r²SCAN gives TiGe (P63/mmc, no. 194) (starting from the NiAs-type structure) an energy relative to the P63/mmc phase of -259.8 meV per atom. LDA (VWN) gives boron nitride (BN) (Fmm2, no. 42) (remark: doubtful: it includes the strain energy of another functional's geometry) an energy relative to the P63/mmc phase of 0.12 meV per atom. r²SCAN predicts that gamma-CuBr (F-43m) (started as I-4m2) (remark: doubtful: it includes the strain energy of another functional's geometry) has an energy relative to the P63/mmc phase of -56.47 meV per atom. EAM (force field) predicts that face-centered cubic silver has an energy relative to the P63/mmc phase of -0.74 meV per atom. GGA-PBEsol predicts that tetragonal STO (remark: doubtful: it includes the strain energy of another functional's geometry) has an energy relative to the P63/mmc phase of -47.94 meV per atom. GGA-PBEsol predicts that CuSe (Cmcm) (remark: doubtful: it includes the strain energy of another functional's geometry) has an energy relative to the P63/mmc phase of -10.69 meV per atom. PBE+D2 predicts that B1-molybdenum mononitride (Fm-3m, no. 225) (remark: doubtful: it includes the strain energy of another functional's geometry) has an energy relative to the P63/mmc phase of 363.5 meV per atom. GGA-PBEsol predicts that strontium oxide (SrO) (P4/nmm, no. 129) has an energy relative to the P63/mmc phase of 185.1 meV per atom. PET-OMat-S (machine-learned potential) predicts that zirconium monoarsenide (ZrAs) (F-43m, no. 216) has an energy relative to the P63/mmc phase of 705.3 meV per atom. LDA gives iron(II) sulfide (FeS) (P-62c, no. 190) (remark: doubtful: it includes the strain energy of another functional's geometry) an energy relative to the P63/mmc phase of -15.98 meV per atom. LDA predicts that sodium telluride (Na2Te) (Pnma, no. 62) (remark: doubtful: it includes the strain energy of another functional's geometry) has an energy relative to the P63/mmc phase of -36.25 meV per atom. MACE-MPA-0 (machine-learned potential) predicts that α-quartz silica has an energy relative to the P63/mmc phase of -2.25 meV per atom. r²SCAN predicts that tungsten dioxide (WO2) (R3m, no. 160) (remark: doubtful: it includes the strain energy of another functional's geometry) has an energy relative to the P63/mmc phase of 0.70 meV per atom. revPBE+D3 gives antifluorite sodium oxide an energy relative to the P63/mmc phase of -94.60 meV per atom. r²SCAN gives h-MgO (P63/mmc) (started as wurtzite) (remark: doubtful: it includes the strain energy of another functional's geometry) an energy relative to the P63/mmc phase of -0.12 meV per atom. MS2 gives δ′-niobium nitride (starting from the NiAs-type structure) (remark: doubtful: it includes the strain energy of another functional's geometry) an energy relative to the P63/mmc phase of 156.8 meV per atom. PET-OMat-S (machine-learned potential) predicts that NiAs (P63/mmc) (started as wurtzite) has an energy relative to the P63/mmc phase of 244.7 meV per atom. SevenNet-0+D3(BJ) (machine-learned potential) gives gallium(II) sulfide (GaS) (R-3m, no. 166) an energy relative to the P63/mmc phase of 2.50 meV per atom. GFN1-xTB (tight binding) gives vanadium nitride (VN) (P63/mmc, no. 194) (starting from the NiAs-type structure) an energy relative to the P63/mmc phase of -12.69 meV per atom. MS2 gives zinc-blende CrSb (F-43m) (remark: doubtful: it includes the strain energy of another functional's geometry) an energy relative to the P63/mmc phase of 607.4 meV per atom. revPBE predicts that B1 hafnium nitride (remark: doubtful: it includes the strain energy of another functional's geometry) has an energy relative to the P63/mmc phase of -22.88 meV per atom. GGA-PBEsol gives Zn2Mg (C2/c, no. 15) (remark: doubtful) an energy relative to the P63/mmc phase of 113.3 meV per atom. LDA predicts that hcp magnesium (initially HCP) (remark: doubtful: it includes the strain energy of another functional's geometry) has an energy relative to the P63/mmc phase of -6.52 meV per atom. PET-MAD-S 1.6 (machine-learned potential) gives 6H-germanium carbide (input structure in space group P63mc) (remark: doubtful: it includes the strain energy of another functional's geometry) an energy relative to the P63/mmc phase of -442.7 meV per atom. optB86b-vdW predicts that cubic perovskite barium zirconate (input structure in space group P4mm) (remark: doubtful: it includes the strain energy of another functional's geometry) has an energy relative to the P63/mmc phase of -66.80 meV per atom. r²SCAN gives BaH2 (Fm-3m) an energy relative to the P63/mmc phase of 20.55 meV per atom. GGA-PBE predicts that AlN (Fm-3m) has an energy relative to the P63/mmc phase of 56.77 meV per atom. LDA predicts that C (R-3m) (started as R-3m (form 1)) has an energy relative to the P63/mmc phase of 5.44 meV per atom. r²SCAN gives α-sodium disulfide (P-62m, no. 189) (remark: doubtful: it includes the strain energy of another functional's geometry) an energy relative to the P63/mmc phase of 2.03 meV per atom. SCAN predicts that A15 vanadium-gallium (remark: doubtful: it includes the strain energy of another functional's geometry) has an energy relative to the P63/mmc phase of -82.51 meV per atom. PET-OMAD-S (machine-learned potential) predicts that Mg2Sr (Cmcm, no. 63) has an energy relative to the P63/mmc phase of 75.70 meV per atom. LDA (VWN) gives InS (P-6m2) (remark: doubtful: it includes the strain energy of another functional's geometry) an energy relative to the P63/mmc phase of -0.75 meV per atom.